Computed values

We ran r²SCAN on a Ba substitutional on Cs (BaCs) in CsHg2 [Fd-3m] (substituted fraction x = 1/8) and found that its unit-cell parameter a is 9.463 Å, its average nearest-neighbor distance at the 16-coordinate dopant site is 3.873 Å and its relative variation of the volume per atom is -2.153 %.
When ordered Ba3Sn0.5Si0.5O5 [I-42m] is calculated with vdW-DF-cx (remark: doubtful: it includes the strain energy of another functional's geometry), the mixing energy relative to Ba3SiO5 and Ba3SnO5 in the I4/mcm structure is 23.82 meV per atom.
We ran GGA-PBE on Cs2PdHgI5Cl [Fmm2] (remark: doubtful: the cell and its end members may not have kept one structure) and found that its mixing energy relative to Cs2PdHgCl6 and Cs2PdHgI6 in the I4/mmm structure is 3.257 meV per atom.
We ran WC on a Zn substitutional on Ga (ZnGa) (site 2 of 2) in YScGa4N6 [Cm] (Zn doping level: 25%) and found that its calculated largest energy gap near the Fermi level is 2.320 eV and its calculated occupied-unoccupied gap is 0.000 eV.
When a Se substitutional on O (SeO) in NbO [Pm-3m] (substituted fraction x = 1/12) is calculated with GGA-PBE (remark: doubtful: it includes the strain energy of another functional's geometry), the substitutional energy is 5.6 eV.
When CdGePAs [R3m] is calculated with GGA-PBEsol, the unit-cell parameter a is 4.102 Å, the cell length c is 19.93 Å, the calculated density is 4.991 g/cc, the average nearest-neighbour interatomic distance is 2.390 Å and the shortest interatomic distance d_min is 2.262 Å.
We ran LDA on Au substituting for Zn (site 2 of 2) in MgZnO2 [C2/m] (1 in 6) (remark: doubtful) and found that its net spin magnetization integrated over the cell is 0.500 Bohr magnetons and its largest local spin magnetic moment μ_spin is 0.229 Bohr magnetons.
We ran HSE06 on LuSiGeNbO8 [I-4m2] and found that its calculated VBM–CBM gap is 4.4 eV.